180° DW on (10-10) in wurtzite-type AlN, zigzag-type domain wall, IDB* configuration, strained biaxially by -2% transverse to the polar axis by HSE06 on r2SCAN+rVV10 geometries (remark: not checked against measurements) => domain wall energy 271.1 mJ/m², barrier to domain-wall propagation by one step, whole wall moving together 654.2 mJ/m²
amorphous In-Zn oxide (In:Zn = 2:1), In atom (bonded to 5 O; 3.44 Å from the defect) at interstitial H (charge -1; as H on metal; nearest metals In at 1.8 Å, In at 2.1 Å, In at 2.7 Å, Zn at 3.1 Å and Zn at 3.4 Å) by r²SCAN (remark: not checked against measurements; a learned potential made the glass; usually not the lowest form at this charge; without the cell's charged background, about 0.2 eV higher per unit of positive charge; with the core hole its sign may differ) => initial-state contribution to the In 1s binding energy shift from the average over In atoms in the defect-free film 0.24 eV, initial-state indium 1s core-electron binding energy minus that of the same atom without the defect 0.22 eV
(Y + W)-doped rutile TiO2 (8-f.u. cell, Ti sites substituted with 2 Y and 1 W), energetically preferred among the configurations studied, free of stress, space group No. 44 (Imm2), a ≤ b (ideal rutile host axes) by r2SCAN+rVV10 (remark: not checked against measurements; the cell is polar, so this may be a frozen ferroelectric's response; undoped rutile TiO2 comes out much too soft; includes local shifts around the defects) => ionic polarization calculated from formal charges 13.8 μC/cm²
the aqueous cleavage of the Si-H bond of Si(OH)2F-H by HF, 3 further explicit waters, etchant at 1 mol/L, associative path by ωB97M-V/SMD//B3LYP-D4 (remark: this method missed its lab check) => electronic energy of the pre-reaction complex with respect to the separated reactants -35.3 kJ mol⁻¹, electronic energy of the first transition structure (Si–F formation accompanied by 2 H transfers) measured from the reactants at infinite separation -17.5 kJ mol⁻¹, E_elec rel. to isolated reactants (INT, adduct) -50.1 kJ mol⁻¹, ΔE_el(TS2, Si–H cleavage + H transfer) vs. separated reactants 14.6 kJ mol⁻¹, electronic energy change from the isolated reactants to the product complex -117.1 kJ mol⁻¹